| Formula | Case | Method | Remark | min. d(S–Ta), adsorbate S to surface Ta [Å] |
|---|---|---|---|---|
| MeSH adsorbed on bare cubic TaN(100), distorted | coverage 0.65 per nm², intact | vdW-DF2 | the thin slab distorts; the surface is metastable, as it has a lower form | 2.73 |